DFT results

monoclinic GdTi4C2O4 (space group P2/c, #13) / r²SCAN (remark: the magnetic order is undecided) / magnetic moment: 0.00 μB per atom